According to DFT-PBE, AgO3Ta in R-3c, no. 167 has a calculated band gap of 1.84 eV. At the DFT-r2SCAN level, TiSiC2 in P3m1 shows a calculated band gap of 0.90 eV. According to DFT-HSE06, AgAuCl5Li3 in Imm2, no. 44 has a calculated band gap of 2.14 eV. According to DFT (LDA), Sr2ZrPbO6 in Pmm2 has a calculated band gap of 1.05 eV.